Simulation summary

TiMoSn4 (I4/mcm) by r²SCAN => ε2 at 3 eV excluding the intraband (Drude) term 20, ε2 at 5 eV excluding the intraband (Drude) term 13
La4SiPTe2 (P2/m) by r2SCAN+rVV10 => ε2 at 3 eV excluding the intraband (Drude) term 8.5, ε2 at 5 eV excluding the intraband (Drude) term 8.6